Calculated properties

| formula | case | method | remark | desorption energy of the gas-phase product [eV] |
|---|---|---|---|---|
| amorphous SiO2 with 4.1 F per nm² | etch step (*O)SiF3 + NF3(g) → *ONF2 + SiF4(g) (NF3 breaking the last Si-O back bond; once the site has reacted with 1 HF), at the Si that starts bonded to F at 1.56, F at 1.57, F at 1.57 and O at 1.61 Å, whose 1.61 Å bond breaks, 1.45 nm² cell | rev-vdW-DF2//r²SCAN+rVV10 | not checked against measurements; a better way to the gas may need less; one patch of a glass that a learned potential made; one site of one small amorphous model; the surface is metastable, as it has a lower form | 0.23 |